RbEu(SO4)2 (C2/c); r²SCAN; electron DOS mass mde 8.5 m0; 300 K effective density of conduction-band states NC 6.2e+20 cm⁻³; CB1–CB2 separation within the CBM spin channel 0.00 eV; separation between the spin-up and spin-down conduction band minima 3.99 eV; hole effective mass mh* 14 m0; hole DOS mass mdh 11 m0
AlN (R3m); r²SCAN; electron DOS mass mde 1.0 m0; 300 K effective density of conduction-band states NC 2.5e+19 cm⁻³; energy difference between the first and second conduction bands 0.65 eV; hole effective mass mh* 1.7 m0; hole DOS mass mdh 2.7 m0; effective density of states at the valence band edge at 300 K 1.1e+20 cm⁻³
triclinic ordered Hf0.25Zr0.75O2 (P-1); r²SCAN; electron DOS mass mde 2.7 m0; 300 K effective density of conduction-band states NC 1.1e+20 cm⁻³; energy difference between the first and second conduction bands 0.21 eV; hole effective mass mh* 2.5 m0; hole DOS mass mdh 4.0 m0; effective density of states at the valence band edge at 300 K 2e+20 cm⁻³
monoclinic Li3TbEr2Se6 (C2/m); r²SCAN; electron DOS mass mde 1.2 m0; 300 K effective density of conduction-band states NC 3.1e+19 cm⁻³; energy difference between the first and second conduction bands 0.57 eV; hole effective mass mh* 0.77 m0; hole DOS mass mdh 2.2 m0; effective density of states at the valence band edge at 300 K 8.1e+19 cm⁻³
Li3Tl3VCl8 (R-3m); r2SCAN+U+rVV10; electron DOS mass mde 0.38 m0; 300 K effective density of conduction-band states NC 6e+18 cm⁻³; CB1–CB2 separation within the CBM spin channel 1.06 eV; separation between the spin-up and spin-down conduction band minima 0.01 eV; hole effective mass mh* 9.3 m0; hole DOS mass mdh 11 m0
IrF3 (R-3c); r²SCAN; electron DOS mass mde 11 m0; 300 K effective density of conduction-band states NC 8.8e+20 cm⁻³; energy difference between the first and second conduction bands 0.11 eV; hole effective mass mh* 2.7 m0; hole DOS mass mdh 2.4 m0; effective density of states at the valence band edge at 300 K 9.6e+19 cm⁻³
FeTiV4O12 (C2); r2SCAN+U; electron DOS mass mde 6.8 m0; 300 K effective density of conduction-band states NC 4.5e+20 cm⁻³; CB1–CB2 separation within the CBM spin channel 0.02 eV; hole DOS mass mdh 19 m0; effective density of states at the valence band edge at 300 K 2.2e+21 cm⁻³; energy separation to the next valence band of the same spin 0.21 eV
Ba2ZnSb2 (Cmc21); r2SCAN+rVV10; electron DOS mass mde 0.43 m0; 300 K effective density of conduction-band states NC 7.2e+18 cm⁻³; energy difference between the first and second conduction bands 0.59 eV; hole effective mass mh* 0.34 m0; hole DOS mass mdh 0.40 m0; effective density of states at the valence band edge at 300 K 6.4e+18 cm⁻³
triclinic Tl3MnCl6 (P-1); r2SCAN+U+rVV10; electron DOS mass mde 1.0 m0; 300 K effective density of conduction-band states NC 2.6e+19 cm⁻³; CB1–CB2 separation within the CBM spin channel 0.02 eV; hole effective mass mh* 1.9 m0; hole DOS mass mdh 2.5 m0; effective density of states at the valence band edge at 300 K 1e+20 cm⁻³
tetragonal GeS2 (P42/nmc); r2SCAN+rVV10; electron DOS mass mde 0.25 m0; 300 K effective density of conduction-band states NC 3.1e+18 cm⁻³; energy difference between the first and second conduction bands 0.57 eV; hole effective mass mh* 1.1 m0; hole DOS mass mdh 6.5 m0; effective density of states at the valence band edge at 300 K 4.1e+20 cm⁻³
orthorhombic BiZnInS4 (Imma); r²SCAN; electron DOS mass mde 0.24 m0; 300 K effective density of conduction-band states NC 3e+18 cm⁻³; energy difference between the first and second conduction bands 0.34 eV; hole effective mass mh* 0.91 m0; hole DOS mass mdh 2.1 m0; effective density of states at the valence band edge at 300 K 7.4e+19 cm⁻³
monoclinic CsCu2AuS2 (C2/m); r2SCAN+rVV10; electron DOS mass mde 0.85 m0; 300 K effective density of conduction-band states NC 2e+19 cm⁻³; energy difference between the first and second conduction bands 1.39 eV; hole effective mass mh* 0.69 m0; hole DOS mass mdh 0.76 m0; effective density of states at the valence band edge at 300 K 1.7e+19 cm⁻³
monoclinic Sr2CoO4 (P21/c); r2SCAN+U; electron DOS mass mde 18 m0; 300 K effective density of conduction-band states NC 1.9e+21 cm⁻³; CB1–CB2 separation within the CBM spin channel 0.00 eV; hole effective mass mh* 22 m0; hole DOS mass mdh 12 m0; effective density of states at the valence band edge at 300 K 1e+21 cm⁻³
orthorhombic Ba2CdPuS5 (Cmc21); r2SCAN+rVV10; electron DOS mass mde 8.1 m0; 300 K effective density of conduction-band states NC 5.8e+20 cm⁻³; CB1–CB2 separation within the CBM spin channel 0.00 eV; separation between the spin-up and spin-down conduction band minima 1.34 eV; hole effective mass mh* 3.6 m0; hole DOS mass mdh 2.3 m0
monoclinic Na5MoO5 (C2/m); r2SCAN+U; electron DOS mass mde 11 m0; 300 K effective density of conduction-band states NC 9.3e+20 cm⁻³; CB1–CB2 separation within the CBM spin channel 0.00 eV; hole effective mass mh* 4.8 m0; hole DOS mass mdh 8.1 m0; effective density of states at the valence band edge at 300 K 5.8e+20 cm⁻³
tetragonal Tl2AgScCl6 (I4/m); r2SCAN+rVV10; electron DOS mass mde 4.9 m0; 300 K effective density of conduction-band states NC 2.8e+20 cm⁻³; energy difference between the first and second conduction bands 0.00 eV; hole effective mass mh* 2.2 m0; hole DOS mass mdh 7.7 m0; effective density of states at the valence band edge at 300 K 5.3e+20 cm⁻³
monoclinic Tl2ThI4Br2 (C2/m); r2SCAN+rVV10; electron DOS mass mde 0.58 m0; 300 K effective density of conduction-band states NC 1.1e+19 cm⁻³; energy difference between the first and second conduction bands 0.31 eV; hole effective mass mh* 1.2 m0; hole DOS mass mdh 1.8 m0; effective density of states at the valence band edge at 300 K 6e+19 cm⁻³
orthorhombic CeGaO3 (Pnma); r2SCAN+U; electron DOS mass mde 19 m0; 300 K effective density of conduction-band states NC 2.1e+21 cm⁻³; CB1–CB2 separation within the CBM spin channel 0.00 eV; separation between the spin-up and spin-down conduction band minima 0.07 eV; hole effective mass mh* 19 m0; hole DOS mass mdh 8.1 m0
monoclinic C12H14BiBr5N2 (P21/c); r2SCAN+rVV10; electron DOS mass mde 4.2 m0; 300 K effective density of conduction-band states NC 2.2e+20 cm⁻³; energy difference between the first and second conduction bands 0.00 eV; hole effective mass mh* 1.1 m0; hole DOS mass mdh 2.2 m0; effective density of states at the valence band edge at 300 K 8e+19 cm⁻³
orthorhombic Bi2Sn6Se9 (Cmcm); r2SCAN+rVV10; electron DOS mass mde 0.31 m0; 300 K effective density of conduction-band states NC 4.4e+18 cm⁻³; energy difference between the first and second conduction bands 0.00 eV; hole effective mass mh* 0.32 m0; hole DOS mass mdh 0.34 m0; effective density of states at the valence band edge at 300 K 4.9e+18 cm⁻³
monoclinic LiVO3 (C2/c); r²SCAN; electron DOS mass mde 8.5 m0; 300 K effective density of conduction-band states NC 6.2e+20 cm⁻³; energy difference between the first and second conduction bands 0.03 eV; hole effective mass mh* 6.1 m0; hole DOS mass mdh 10 m0; effective density of states at the valence band edge at 300 K 8e+20 cm⁻³
rhombohedral Li6SeO6 (R-3); r²SCAN; electron DOS mass mde 0.70 m0; 300 K effective density of conduction-band states NC 1.5e+19 cm⁻³; energy difference between the first and second conduction bands 3.08 eV; hole effective mass mh* 5.3 m0; hole DOS mass mdh 18 m0; effective density of states at the valence band edge at 300 K 1.9e+21 cm⁻³
monoclinic C8H18N2O4 (C2/m); r2SCAN+rVV10; electron DOS mass mde 4.4 m0; 300 K effective density of conduction-band states NC 2.3e+20 cm⁻³; energy difference between the first and second conduction bands 0.18 eV; hole effective mass mh* 5.6 m0; hole DOS mass mdh 11 m0; effective density of states at the valence band edge at 300 K 8.6e+20 cm⁻³
monoclinic Tl2Ag2USe4 (C2/m); r2SCAN+rVV10; electron DOS mass mde 4.9 m0; 300 K effective density of conduction-band states NC 2.7e+20 cm⁻³; CB1–CB2 separation within the CBM spin channel 0.01 eV; hole effective mass mh* 4.3 m0; hole DOS mass mdh 6.0 m0; effective density of states at the valence band edge at 300 K 3.7e+20 cm⁻³